First-principles data

| Crystal | Symmetry | Case | Method | Remark | Result |
|---|---|---|---|---|---|
| Ta4ZnGeC2 | P-6m2 | on the lattice of V4ZnGeC2 | DFT (PBEsol) | - | density of states N(E) averaged over approximately EF ± 0.2 eV 0.420 states/eV per atom |
| CaLaPd2As2 | P-3m1 | - | MGGAC | doubtful: the average over energy may be far from the value at the Fermi level itself, and can even change the other way | density of states N(E) averaged over approximately EF ± 0.2 eV 0.232 states/eV per atom |
| TaW2Mo | Immm | at 16 GPa | r²SCAN+D3(BJ)-ATM+SOC | - | density of states N(E) averaged over approximately EF ± 0.2 eV 0.354 states/eV per atom; ⟨vF⟩ 8.024 10⁵ m/s |
| Sn3Ge2Si3 | P3m1 | - | DFT-LDA | - | density of states N(E) averaged over approximately EF ± 0.2 eV 0.182 states/eV per atom |